First-principles data

Re2S3Se (P3m1) by r2SCAN+rVV10 -> density of states within about 0.2 eV of the Fermi level 0.756 states/eV per atom
rock-salt InN (Fm-3m), P = 3 GPa by DFT (PBEsol) -> lattice constant a 4.616 Å, density 8.699 g/cm³, mean distance to the nearest neighbour 2.308 Å, shortest distance from N to its first shell of neighbours 2.308 Å, longest distance from N to its first shell of neighbours 2.308 Å, change in volume -1.588 %; vs experiment: InN (wurtzite, P63mc) at ambient pressure: density = 6810 kg/m³, or 6.81 g/cm³ (300 K)
HfPtSe2Te2 (Pm) by DFT (LDA) -> density of states within about 0.2 eV of the Fermi level 0.250 states/eV per atom
GaInN2 (P3m1) by DFT (PBEsol) (remark: without LO-TO splitting) -> top optical phonon 646 cm-1
Cu5Na3O4 (Cm), -0.8% (001) biaxial strain by HSEsol -> theoretical band gap 2.22 eV
MoSnS4 (P-6m2) by PBE+D3(BJ) -> density 4.884 g/cm³, mean distance to the nearest neighbour 2.500 Å, lattice constant a 3.367 Å, lattice constant c 11.88 Å, mean distance from the Sn site to its 6 nearest neighbours 2.546 Å
Zn4MgO5 (I-4), -2% (001) biaxial strain by DFT (PBEsol) -> mean electron mass 0.19 m_e
LiNaTe2 (P63/mmc) by SevenNet-l3i5 (machine-learned potential) -> energy of formation -0.68 eV/atom